Simulation summary

Na2SiS3 (space group Cmc21)
functional: PET-MAD corrected by r2SCAN, by classical dynamics
activation energy for Na diffusion with 2% Na vacancies from MD with a DFT-corrected potential: 0.42 eV
log10 Na self-diffusivity (or upper limit) in MD simulations with a DFT-corrected force field at T = 600 K and 2% Na-site vacancy concentration: -7.15 cm²/s
logarithm of the sodium ion conductivity (or its upper limit) at 600 K with 2% vacancies on the sodium sublattice: -2.28 log₁₀ of S/cm

TiCrNaO₄ (space group #11)
functional: PET-OMat corrected by r2SCAN, by classical dynamics
remark: the mean slope of a curved Arrhenius plot
activation energy for Na diffusion with 2% Na vacancies from MD with a DFT-corrected potential: 0.36 eV